We ran r2SCAN+rVV10 on P42/mnm RuO2(100) on Fm-3m BaF2(111), fit 3 (remark: this method failed a lab check: work of separation) and found that its work of separation is 0.734 J/m².

We ran r2SCAN+rVV10 on the SnS₂(0001)/SbI₃(0001) interface and found that its work of separation is 0.201 J/m², its shortest distance across is 3.66 Å and its interface dipole is 0.0246 eV.

When the ScF₃(110)/MoSe₂(0001) interface is calculated with r2SCAN+rVV10, the work of separation is 0.120 J/m², the shortest distance across is 3.20 Å and the interface dipole is -0.0488 eV.

We ran r2SCAN+rVV10 on the TmMg(100)/SrO(100) interface, lattice match 2 (remark: this method failed a lab check: work of separation) and found that its work of separation is 1.04 J/m².